Computed values

r2SCAN+rVV10 gives the (110) surface of RaSnAs2 (I4/mcm) a surface energy of 0.6 J/m².

r2SCAN gives cubic Laves phase NbCo2 a bulk modulus of 211 GPa.

r2SCAN predicts that ScCo3B (Pm-3m) has a bulk modulus of 165 GPa.

r2SCAN predicts that Mg2HgAl2Se6 (C2) has a net magnetic moment of 0.0 μB per atom.

r2SCAN predicts that Ni5Ir2Zn (P4/mmm) has a net magnetic moment of 0.6 μB per atom.

r2SCAN+rVV10 gives Mg4Rh2CuAgSb4 (Pc) a density of 6.55 g/cm³, an energy above competing phases of 26 meV/atom, a cohesive energy of 3.55 eV/atom and a states at Fermi level of 0.40 per eV per atom.

band alignment in G0W0 (on r2SCAN's bands) predicts that Y2AlO4Cl(1 0 0) (Pbcm) has an ionisation energy by G0W0 at the most stable face of 8.47 eV and an electron affinity by G0W0 at the most stable face of 1.48 eV.

r2SCAN gives SrCaFeAlO5 (P212121) a density of 4.27 g/cm³, an energy above competing phases of 16 meV/atom and a cohesive energy of 5.76 eV/atom.

LDA gives CsSc2S3 (P-3m1) a formation energy of -1.9 eV per atom.

r2SCAN gives Al8Ge(3 0 1) (I4/mmm) a surface energy of 0.8 J/m².

r2SCAN gives Ti2AsH(1 5 0) (Cmcm) a surface energy of 1.6 J/m².

a learned potential, on a structure that the potential relaxed and DFT didn't predicts that CaTi7O6 (C2) has a volume by a learned potential, on a structure that it relaxed and DFT didn't of 12.16 Å³ per atom, a formation energy by a learned potential, on a structure that it relaxed and DFT didn't of -2.390 eV per atom and an energy above rivals by a learned potential, on a structure that it relaxed and DFT didn't of 102 meV per atom.